Computed values

Compound  Space group  System  Theory  Remark  P 2p core-level shift relative to the perfect crystal [eV]
zinc-blende InP  F-43m  Cd on In's site, charge -1, atom: P with 3 In at 2.53 Å and 1 Cd at 2.55 Å, 2.5 Å from the defect  PBEsol ΔSCF on r²SCAN geometries  such values missed their lab check, which had only other elements; one k-point can split like atoms by about 0.3 eV  -0.46